First-principles data

Ta₃Au/c-BN(001) by r²SCAN -> areal energy density of the interface 3.23 J/m^2